DFT results

| Compound | Case | Theory | Remark | Result |
|---|---|---|---|---|
| unsupported w-ZnO(10-10) film (P6_3mc, 6 cation layers) | relaxed in-plane lattice parameters, as-cut surface areas, clean surfaces | r2SCAN+rVV10 | not checked against measurements | lower principal in-plane strain from the bulk's lattice (positive if tensile) 0.57 %; higher principal in-plane strain from the bulk's lattice (positive if tensile) 1.25 %; energy gained by relaxing the in-plane lattice 2.2 meV per cation |
| unsupported 6-cation-layer HfO2 (001) slab cleaved from the monoclinic P21/c phase | relaxed in-plane lattice parameters, as-cut surface areas, clean surfaces | r2SCAN+rVV10 | not checked against measurements | lower principal in-plane strain from the bulk's lattice (positive if tensile) -4.35 %; higher principal in-plane strain from the bulk's lattice (positive if tensile) 1.98 %; energy gained by relaxing the in-plane lattice 58.6 meV per cation |
| unsupported 8-cation-layer Hf0.5Zr0.5O2 (001) slab cleaved from the monoclinic P21/c phase | Hf and Zr ordered on alternate planes, bare slab with its in-plane cell relaxed, areas taken before relaxation | r2SCAN+rVV10 | not checked against measurements | lower principal in-plane strain from the bulk's lattice (positive if tensile) -3.23 %; higher principal in-plane strain from the bulk's lattice (positive if tensile) 1.34 %; energy gained by relaxing the in-plane lattice 31.5 meV per cation |
| a free-standing (111) film of 5 cation layers cut from polar orthorhombic (Pca21) ZrO2 | polar axis c, in-plane lattice relaxed, with areas as cut, bare | r2SCAN+rVV10 | not checked against measurements | lower principal in-plane strain from the bulk's lattice (positive if tensile) -1.54 %; higher principal in-plane strain from the bulk's lattice (positive if tensile) -0.69 % |
| β-Ga2O3(100) slab in vacuum (6 cation layers, bulk space group C2/m) | indices referred to a 12.2 × 3.0 × 5.8 Å cell, in-plane lattice parameters optimized, as-cut areas used, clean surfaces | r2SCAN+rVV10 | not checked against measurements | lower principal in-plane strain from the bulk's lattice (positive if tensile) -1.22 %; higher principal in-plane strain from the bulk's lattice (positive if tensile) -0.65 %; energy gained by relaxing the in-plane lattice 5.9 meV per cation |
| 6-cation-layer rutile (P42/mnm) TiO2(100) slab in vacuum | relaxed in-plane lattice parameters, as-cut surface areas, clean surfaces | r2SCAN+rVV10 | not checked against measurements | lower principal in-plane strain from the bulk's lattice (positive if tensile) -0.75 %; higher principal in-plane strain from the bulk's lattice (positive if tensile) 2.27 %; energy gained by relaxing the in-plane lattice 6.3 meV per cation |